HfSTe [Pm], sheet, 2 layers by rev-vdW-DF2 => calculated bandgap 0.00 eV
tetragonal Y₅NiAu₄ intermetallic [P4/mmm], (101)-oriented surface, 3.4 Å thick film by HISS => calculated bandgap 0.00 eV